Within r2SCAN-L, a Cl substitutional on N (Cl_N) in tetragonal BaPdN in #131 (sublattice concentration 1/8) (remark: doubtful: it includes the strain energy of another functional's geometry) is found to have a substitutional energy of -1.02 eV. Within HSE06, Zn substituting for Na (site 1 of 2) in Na2SrSnCl6 in R3 (1 in 8) (remark: doubtful: it includes the strain energy of another functional's geometry) is found to have a substitutional energy of 3.63 eV. Ru substituting for Ta in TaS2 in R-3m (1 in 8) was studied in rVV10, where its substitutional energy equals 1.21 eV. Within PBEsol, a Pb substitutional on Si (Pb_Si) (4-fold site) in hexagonal BaSi4O9 in #188 (sublattice concentration 1/8) is found to have a substitutional energy of 7.35 eV. Within PET-OMat-S (machine-learned potential), a Zr substitutional on Ac (Zr_Ac) in orthorhombic AcScO3 in #74 (sublattice concentration 1/8) is found to have a substitutional energy of 1.84 eV. A Pt substitutional on Zn (Pt_Zn) in zincblende ZnO (sublattice concentration 1/16) was studied in r2SCAN+rVV10, where its substitutional energy equals 5.77 eV. A S substitutional on Se (S_Se) in orthorhombic CuAlSeTe in #24 (sublattice concentration 1/8) was studied in PBEsol, where its substitutional energy equals -0.31 eV. Within r2SCAN, a Hg substitutional on Zn (Hg_Zn) in cubic ScAuZnIn in #216 (sublattice concentration 1/8) is found to have a substitutional energy of 0.16 eV. Pt substituting for Au (next to 10 Au and 2 Cr) in CrAu8 in I4/mmm (1 in 24) was studied in MS-PBEl (remark: doubtful: it includes the strain energy of another functional's geometry), where its substitutional energy equals -0.01 eV. Within r2SCAN, a P substitutional on C (P_C) (site 2 of 4) in monoclinic Zr6NbMoC8 in #12 (sublattice concentration 1/24) (remark: doubtful: the cells may differ in a second way, such as a distortion that only some of them made, so their differences needn't come from the stated change) is found to have a substitutional energy of 0.22 eV. A Ge substitutional on Ga (Ge_Ga) in monoclinic La6AuGa in #12 (sublattice concentration 1/4) was studied in PBEsol, where its substitutional energy equals -0.45 eV. Within PET-OMat-S (machine-learned potential), a S substitutional on Se (S_Se) (3-fold site) in a sheet of ordered BiSbSe1.5Te1.5 (sublattice concentration 1/6) is found to have a substitutional energy of 0.17 eV.